{"compound": "single Y adatom on 1L-MoTe2", "method": "r²SCAN+rVV10", "shortest distance to an Te atom at the most stable adsorption site [angstrom]": 2.96, "adatom z coordinate at its ground-state site, with the clean surface's topmost atom at z = 0 [angstrom]": 2.10, "net Bader charge at the lowest-energy adsorption site [e]": 1.04, "abs(μ_spin) on the adatom (Hirshfeld, lowest site) [μB]": 1.35}